| crystal | space group | system | method | remark | result | measured |
|---|---|---|---|---|---|---|
| rhombohedral Sb2Se2Te | R-3m, rhombohedral | - | LDA | - | formation enthalpy -0.2 eV atom⁻¹ | - |
| tetragonal MgAl2Se4 | I-42m, tetragonal | ε_biax = -1.5% in the (001) plane | r²SCAN+D3(BJ) | - | static dielectric constant ε_0 7 | - |
| tetragonal Rh2PdSb | I4/mmm, tetragonal | - | r²SCAN | - | mass density 11.68 g/cm^3; mean nearest-neighbour distance 2.740 Å; length of lattice vector a 4.162 Å; c-axis length 7.128 Å; average distance from the Sb site to its 12 nearest neighbors 2.807 Å | - |
| tetragonal CuIn3P2Te2 | P-4m2, tetragonal | - | MS2 | - | average volume per atom 28 Å3/atom | - |
| Te3SeO8 | Pm | - | r²SCAN+D3(BJ) | - | formation enthalpy -1.0 eV atom⁻¹ | - |
| trigonal In4Al2PN5 | P3m1, trigonal | - | r²SCAN | - | mass density 5.599 g/cm^3; mean nearest-neighbour distance 2.088 Å; length of lattice vector a 3.457 Å; c-axis length 17.60 Å; average distance from the N site to its 4 nearest neighbors 2.106 Å | - |
| trigonal BaZrAs2O8 | P-3m1, trigonal | - | mBJ | doubtful | electron effective mass 0.94 m_0 | - |
| monoclinic In3GaPSb3 | Pm, monoclinic | shear strain of +4.5% between the [001] and [010] directions | HSE06 | - | ΔE vs. the undeformed cell 5.906 meV atom⁻¹; shearing stress 1.320 GPa | - |
| monoclinic Pb6SSe5 | C2/m, monoclinic | ε_biax = -0.5% in the (100) plane | PET-OMat-S (machine-learned potential) | - | average volume per atom 29 Å3/atom | - |
| orthorhombic Cs2SeF2Br2Cl2 | Fmmm, orthorhombic | - | r²SCAN+D3(BJ)-ATM | - | average volume per atom 30 Å3/atom | - |
| hexagonal CsBr | P63/mmc, hexagonal | - | LDA | - | calculated electronic band gap 4.2 eV | CsBr (CsCl type, Pm-3m): band gap 7.3 eV (mostly low-temperature values) |
| W4Si7Ge | Imm2 | - | vdW-DF3-opt1 | - | formation enthalpy -0.3 eV atom⁻¹ | - |